compound & system & theory & remark & result \\
\hline
InGaZnO4 (R3m) with Si on 6.25% of the Ga sites (7.7×10²⁰ cm⁻³) & crystal with Ga and Zn in separate layers, periodic array of neutral dopants, at the undoped r2SCAN lattice, no spin-orbit coupling & TASK on r2SCAN geometries & the same calculation in HSE06 missed its lab check & shift of the absorption onset to higher energy on filling the rigid bands of the undoped host with as many electrons 0.922 eV; electron effective mass from the plasma frequency (undoped host, rigid bands, same n) 0.402 m0; unscreened ħω_p (undoped host, rigid bands, same electron concentration) 1.62 eV \\
crystalline InAs (F-43m) containing 6.25 Ge_As impurities per hundred As sites (1.1×10²¹ cm⁻³) & periodically repeated neutral impurity, at the pure host's r2SCAN+rVV10 lattice constants, SOC not included & r²SCAN & the same calculation in HSE06 missed its lab check & increase in the optical gap ΔE$_g$,opt (undoped host, rigid bands, equal hole density) 0.555 eV; optical hole mass with E$_F$ shifted rigidly in the undoped host bands to give the same hole count 0.499 m0; unscreened plasma energy of the undoped host in the rigid-band approximation at the same hole concentration 1.75 eV \\
Ia-3 phase of In$_2$O$_3$ with tin incorporated at 1.56% of its indium sites (4.8×10²⁰ dopants per cm³) & neutral impurity under periodic boundary conditions, site surrounded by 6 O, site-symmetry group -3, cell held at the undoped r2SCAN lattice, without spin-orbit coupling & LAK on r2SCAN geometries & the same calculation in HSE06 missed its lab check; another form is close in energy, and other methods may prefer it & shift of the absorption onset to higher energy on filling the rigid bands of the undoped host with as many electrons 0.821 eV; electron effective mass from the plasma frequency (undoped host, rigid bands, same n) 0.335 m0; unscreened ħω_p (undoped host, rigid bands, same electron concentration) 1.40 eV \\